1. orthorhombic Pt12Ta3V [Fmm2, orthorhombic]: r²SCAN cell volume per atom 15.4 Å^3/atom
2. monoclinic In3La2Rh2 [C2/m, monoclinic]: MACE-MPA-0 (machine-learned potential) cell volume per atom 23.8 Å^3/atom
3. orthorhombic CGaZr3 [Cmcm, orthorhombic]: SevenNet-l3i5 (machine-learned potential) cell volume per atom 18.0 Å^3/atom
4. orthorhombic Al2NP [Pmc21, orthorhombic]: r²SCAN cell volume per atom 14.7 Å^3/atom